one additional Ar atom incorporated in an amorphous MoN matrix, in one cell, at the highest saddle of the easiest endless path, with nearby atoms Mo 2.30, N 2.39, N 2.42, Mo 2.50, N 2.51 Å away; r2SCAN (remark: a learned potential made the glass); imaginary vibrational wavenumber of the argon atom in a frozen host matrix, lowest of three modes 19 cm⁻¹; frozen-host Ar vibrational frequency ν2 (second of three in ascending order) 324 cm⁻¹; argon vibrational wavenumber in the fixed host (highest of three modes) 398 cm⁻¹